Simulation summary

crystal; space group; case; functional; remark; energy of substitution [eV]
cesium mercury antimonide CsHgSb; P6₃/mmc; tellurium-for-antimony substitution, 1 in 8; GGA-PBEsol; -; -0.4
indium gallium nitride InGa₂N₃; R3; cadmium-for-indium substitution (site 2 of 2), 1 in 4; PET-MAD-S 1.6 (machine-learned potential); -; 2.1
LiPF6; R-3; Sn substituting for P, under +3% of biaxial strain in the (0001) plane (on the ordered crystal's own axes), 1 in 4; LDA; doubtful: it includes the strain energy of another functional's geometry; 4.8
bismuth ruthenium oxide BiRuO₃; R3c; lead-for-bismuth substitution, 1 in 6; LDA; doubtful: it includes the strain energy of another functional's geometry; 0.0
intermetallic MoPb₂; P3₁12; tin-for-lead substitution, 1 in 18; GGA-PBE; doubtful: it includes the strain energy of another functional's geometry; -0.7
intermetallic Li₂CdPb; Fm3̄m; aluminum-for-cadmium substitution, 1 in 8; GGA-PBE; -; 0.4
Sn2Si5Ge7; Cm; In substituting for Si (site 3 of 3), 1 in 10; r²SCAN+SOC; doubtful: it includes the strain energy of another functional's geometry; 0.3
SrB₄S₇; Pmn2₁; barium-for-strontium substitution, 1 in 4; r²SCAN+rVV10; doubtful: it includes the strain energy of another functional's geometry; -0.4
indium gallium aluminum arsenide InGaAl₄As₆; P2; antimony-for-arsenic substitution (next to 4 Al), 1 in 12; GGA-PBEsol; -; 0.8
WMoS3Se; P3m1; Re substituting for Mo, 1 in 4; MS2; doubtful: it includes the strain energy of another functional's geometry; 2.0
C15 HfZn2; Fd-3m; Sc substituting for Hf, 1 in 8; PW91; doubtful: it includes the strain energy of another functional's geometry; -0.3
intermetallic RuCuAl₂; P4/mmm; silicon-for-aluminum substitution, 1 in 16; r²SCAN; -; 0.7
Au5Sn; R32; Cd substituting for Sn, 1 in 4; GGA-PBE; doubtful: it includes the strain energy of another functional's geometry; -0.1
MoSSe; P6̄m2; antimony-for-selenium substitution, 1 in 8; PBE+D3(BJ); -; 1.9
Ge₃Si₃N₈; P6̄; antimony-for-germanium substitution, 1 in 6; r²SCAN+D3(BJ); doubtful: it includes the strain energy of another functional's geometry; 4.3
Ag6AlBi; Pmm2; Mg substituting for Al, 1 in 4; MACE-MPA-0 (machine-learned potential); -; -0.5
δ-tungsten mononitride; -; molybdenum-for-tungsten substitution, 1 in 18; GGA-PBE; doubtful: it includes the strain energy of another functional's geometry; -0.7
gallium(III) antimonide (GaSb); R3m; mercury-for-gallium substitution, under -1.5% of biaxial strain in the (111) plane, 1 in 16; LDA; doubtful: it includes the strain energy of another functional's geometry; 0.6
Sn3PtSe8; P2/m; Ga substituting for Sn (site 3 of 3), 1 in 6; r²SCAN+rVV10; doubtful: it includes the strain energy of another functional's geometry; 0.5
iridium disulphide (IrS₂); Pnma; phosphorus-for-sulfur substitution (site 4 of 4), 1 in 32; r²SCAN; doubtful: it includes the strain energy of another functional's geometry; 0.7
W₂MoGe₂Si₄; Cm; zinc-for-silicon substitution (next to 2 Ge, 3 Mo, 3 Si and 2 W), 1 in 12; r²SCAN; doubtful: it includes the strain energy of another functional's geometry; 1.0
SnGeO₄; Pmn2₁; bismuth-for-germanium substitution, 1 in 4; PET-OMat-S (machine-learned potential); -; 2.5
2H-plumbous iodide; -; antimony-for-lead substitution, under -0.75% of biaxial strain in the (0001) plane, 1 in 9; PBE+D3(BJ); -; 2.3
Cd₅S₄Se; Cm; indium-for-cadmium substitution (site 3 of 5), 1 in 15; MACE-MPA-0+D3(BJ) (machine-learned potential); -; 0.2